Simulation summary

According to DFT-r2SCAN, tetragonal ordered Ga0.75Al0.25N (space group I-42m) has a mean energy of the longitudinal polar phonons of 95 meV, an electronic permittivity behind the polarons of 5.12 and a static permittivity behind the polarons of 9.4.